- orthorhombic B1 Li1 O2 in Pna21, no. 33: r²SCAN, for one domain at 0 K size of the longitudinal piezoelectric coefficient d along c 2.1 pC/N
- orthorhombic Be1 Ge1 N2 in Pna21, no. 33: r²SCAN, for one domain at 0 K size of the longitudinal piezoelectric coefficient d along c 0.7 pC/N